free-standing (001)-oriented anatase TiO₂ film (I41/amd, 6 cation layers thick), clean slab / PBEsol on r²SCAN+rVV10 geometries (remark: not checked against measurements; these methods wrongly put other TiO2 phases below rutile) / relative energy with respect to the bulk rutile phase (P42/mnm): 262.6 meV per cation / bulk energy of the corresponding polymorph with respect to rutile (P42/mnm): -63.4 meV per cation
a-HfO₂ with OH coverage of 6.7 nm⁻², Cl atom (bonded to Al; accepting an H bond from O; one of 2 alike) of intact adsorbed AlCl3, at a coverage of 0.84/nm² / PBEsol ΔSCF on r²SCAN+rVV10 geometries (remark: not checked against measurements; one small patch, and a learned potential made the glass; a bond of the surface opens) / Cl 2p3/2 core-level shift with respect to Al-bound Cl in gaseous AlCl₃: -2.32 eV
Hf (hafnium) (space group #194), H–vacancy complex, H coordinated by 3 Hf / r²SCAN / shortest hydrogen-hafnium distance: 1.98 Å / H offset from the closest perfect-lattice Hf position (a vacancy): 1.74 Å
amorphous Si₃N₄, surface groups: 4.3 NH₂/nm² + 4.3 NH/nm², reaction [C2H3O2]* + Mo(C6H6)2 → [C2H3O2]Mo(C6H6)* + C6H6 at a full inhibitor layer of acetic acid (bound by AcOH + NH2* → C2H3O2* + NH3; 4.3 per nm²), less one molecule per cell,, 1.16 nm² surface unit cell / rev-vdW-DF2//r²SCAN+rVV10 (remark: not checked against measurements; a structure isn't fully relaxed; from a constrained structure, not a true saddle; its edge-sharing tetrahedra may be unusually reactive; one patch of a glass that a learned potential made; the slab has a lower form; the true top may be higher) / ETS relative to the separated reactants: -0.01 eV
dissociation of cyclo[CH₂CH₂CH₂CHCHCH]* into chd* and H* on the Mo(111) surface, chd: 1,3-cyclohexadiene / harmonic transition-state theory on r²SCAN+rVV10//rev-vdW-DF2 (remark: the same calculation in rev-vdW-DF2 missed its lab check on barriers) / log10 of the forward rate coefficient in s⁻¹ at 200 °C: 11.9 / log10 of the forward rate coefficient in s⁻¹ at 300 °C: 12.2 / log10 of the forward rate coefficient in s⁻¹ at 400 °C: 12.3 / log10 of the reverse reaction rate per site in s⁻¹ at unit coverages and 300 °C: 6.7
amorphous InGaZnO4 of low density (5.53 g/cm³), O atom (bonded to 2 Ga and 1 Zn; 3.95 Å from the defect) at interstitial H (charge +1; as a hydroxyl; nearest metals Zn at 2.5 Å, In at 2.6 Å, Zn at 2.6 Å, Ga at 2.7 Å and Zn at 2.9 Å) / LAK on r²SCAN geometries (remark: such values missed their lab check; a learned potential made the glass; the structure isn't a minimum in HSE06; includes a lasting rearrangement of the glass) / NQCC C_Q for ¹⁷O: 5.19 MHz
reaction 3 Rh(CH2CHCH2)(CO)2(g) + 4/3 Si3H8(g) → Rh3Si4(s) + 3 CH3CHCH2(g) + 6 CO(g) + 23/6 H2(g) / rev-vdW-DF2 (remark: this method missed its lab check, putting depositions too far uphill) / ΔEel for the reaction: -3.88 eV / Gibbs free energy of reaction at 200 °C and 1 bar partial pressure of each gas: -8.98 eV / Gibbs free energy of reaction at 300 °C and 1 bar partial pressure of each gas: -9.99 eV / Gibbs free energy of reaction at 400 °C and 1 bar partial pressure of each gas: -10.98 eV
gas-phase reaction HfF4(thf) → HfF4 + THF, thf: tetrahydrofuran / r²SCAN-D4//PBE0-D3(BJ) (remark: not checked against measurements) / reaction enthalpy for bond cleavage at 298 K: 95.4 kJ/mol